Simulation summary

We ran r2SCAN meta-GGA on Ba2PBr (R-3m) and found that its r2SCAN electronic dielectric constant is 5.14. When YCCl (No. 12) (wavelength: 633, thickness: 10) is calculated with r2SCAN+rVV10, the CIELAB b* is 15, the C* is 15, the flat-surface solar absorptance is 51 %, the luminous transmittance in daylight (10 nm film) is 93 %, the spectral bandwidth of optical hyperbolicity is 2.17 eV and the reflectivity difference ΔR between polarisations at λ = 633 nm is 83 points. When Chevrel phase HoMo6S8 is calculated with r2SCAN+rVV10, the ωp,max is 2.19 eV and the ωp,max/ωp,mid is 2.0. We ran r2SCAN meta-GGA on RbMgAs (No. 129) and found that its formation enthalpy is -0.83 eV/atom. We ran r2SCAN+rVV10 on BiNbO2Cl4 (No. 6) and found that its electron band mass is 0.84 m_0. When Mg2ScNbO6 (No. 146) is calculated with r2SCAN meta-GGA, the volume is 10.9 Å3/atom. When Sc5Al3 (No. 193) is calculated with r2SCAN meta-GGA, the volume is 22.0 Å3/atom. When BaSn2Te2S (No. 44) (gap: HSE06, wavelength: 589, thickness: 500) is calculated with r2SCAN with independent particles and HSE06's gap, where absorption reaches 1 per μm, the threshold energy hν for an absorption coefficient of 1 per micron is 0.76 eV.